Gold-site rhenium in AuAl2 (space group Fm-3m) (rich limits set by the pure elements or spontaneous vacancies, ignoring other compounds) was studied in r2SCAN meta-GGA (remark: not checked against measurements), where its solution energy (Au-rich, Re from bulk Re) equals 2.17 eV and its solution energy (Al-rich, Re from bulk Re) equals 0.72 eV.
Within RPBE on rescaled r2SCAN geometries, bromine in an interstitial position in Ta (space group Im-3m) (most stable site, Br next to 6 Ta, Br taken from HBr with release of H2) (remark: not checked against measurements) is found to have a solution energy (without zero-point energy) of 4.73 eV and a solution energy (with zero-point energy from r2SCAN) of 4.75 eV.